Crystal; Space group; Case; Functional; Electron mobility calculated with full electron–phonon matrix elements [cm²/Vs]
rhombohedral Sn2MgCaO6; R3; carriers: electrons; full matrix elements in PBEsol, on HSE06's bands; 200
tetragonal Hg5As2I4; I-4; carriers: electrons; full matrix elements in PBEsol, on HSE06's bands; 270
monoclinic Zn2BiLi3O6; C2/m; -; full matrix elements in PBEsol, on HSE06's bands; 86
2H-NbLiS2; P63/mmc; carriers: electrons; full matrix elements in PBEsol, on HSE06's bands; 140
cubic Au2RbCs; Fm-3m; carriers: electrons; full matrix elements in PBEsol, on HSE06's bands; 120
trigonal Pb2TeI2; P3m1; carriers: electrons; full matrix elements in PBEsol, on HSE06's bands; 180
orthorhombic SnZnK2; Cmcm; carriers: electrons; full matrix elements in PBEsol, on HSE06's bands; 54
hexagonal InKO2; P63/mmc; carriers: electrons; full matrix elements in PBEsol, on HSE06's bands; 160
trigonal GaSe; P-3m1; carriers: electrons; full matrix elements in PBEsol, on HSE06's bands; 930
monoclinic InScRb2O4; P2/m; carriers: electrons; full matrix elements in PBEsol, on HSE06's bands; 120
orthorhombic LiK2P; Cmcm; -; full matrix elements in PBEsol, on HSE06's bands; 150
cubic GaLiK2F6; Fm-3m; carriers: electrons; full matrix elements in PBEsol, on HSE06's bands; 20
Na2O; Fm-3m; carriers: electrons; full matrix elements in PBEsol, on HSE06's bands; 100